Computed values

Within r2SCAN meta-GGA, I at a vacancy trap site in Pt [Fm-3m, no. 225] (I next to 12 Pt) (remark: not checked against measurements; run without spin, though r2SCAN would give the crystal moments; the small cell strains the interstitial, raising its energy) is found to have a binding energy of interstitial I to the vacancy (positive if they attract, without zero-point energy) of 5.47 eV and a binding energy of interstitial I to the vacancy (positive if they attract, with zero-point energy) of 5.49 eV.
The V_Ru–I complex in RuAl [Pm-3m, no. 221] (I next to 7 Ru and 7 Al, one Al atom moved from its own site to a site of Ru) was studied in r2SCAN meta-GGA (remark: not checked against measurements; the lowest interstitial has a host atom off its site, which may take a high barrier to reach; the small cell strains the interstitial, raising its energy), where its binding energy of interstitial I to the vacancy (positive if they attract, without zero-point energy) equals 6.26 eV and its binding energy of interstitial I to the vacancy (positive if they attract, with zero-point energy) equals 6.26 eV.
I trapped at a vacancy of C in TaC [Fm-3m] (I next to 6 Ta and 12 C) was studied in RPBE on rescaled r2SCAN geometries (remark: not checked against measurements; the small cell strains the interstitial, raising its energy; the small cell strains the trapped impurity, raising its energy), where its binding energy of interstitial I to the vacancy (positive if they attract, without zero-point energy) equals 5.00 eV and its binding energy of interstitial I to the vacancy (positive if they attract, with zero-point energy from r2SCAN) equals 5.00 eV.